orthorhombic FNZr in #59; HSE06+D3; heat of formation: -2.64 eV atom⁻¹
rhombohedral C5Ti8 in #166; DFT-r2SCAN; heat of formation: -0.85 eV atom⁻¹
orthorhombic ClCs3O in #62; r²SCAN+rVV10; heat of formation: -1.67 eV atom⁻¹
RbAu5 in P6/mmm; DFT-r2SCAN; heat of formation: -0.21 eV atom⁻¹
Ir6Sn5B2 in P-62m; DFT (LDA); heat of formation: -0.29 eV atom⁻¹
orthorhombic CoSbSc in #62; DFT-r2SCAN; heat of formation: -0.65 eV atom⁻¹
hexagonal GaO3Tm in #185; DFT-r2SCAN; heat of formation: -3.08 eV atom⁻¹
rhombohedral AsEuFZn in #166; DFT-r2SCAN; heat of formation: -2.03 eV atom⁻¹
tetragonal CdF2I2K2 in #139; vdW-DF-cx; heat of formation: -1.85 eV atom⁻¹
rhombohedral BeK4P2 in #166; r²SCAN+rVV10; heat of formation: -0.51 eV atom⁻¹
cubic In3La4Te in #221; DFT-r2SCAN; heat of formation: -0.72 eV atom⁻¹
rhombohedral Ga3GeNi3Rh in #146; DFT-PBEsol; heat of formation: -0.49 eV atom⁻¹
2H-BaNiO3 in #194; r²SCAN+U; heat of formation: -1.88 eV atom⁻¹
orthorhombic CRu2SnY2 in #71; DFT-PBEsol; heat of formation: -0.38 eV atom⁻¹
tetragonal AlSe2Tl in #140; DFT-HSE06; heat of formation: -0.85 eV atom⁻¹
cubic BiCa2I in #227; DFT-r2SCAN; heat of formation: -1.36 eV atom⁻¹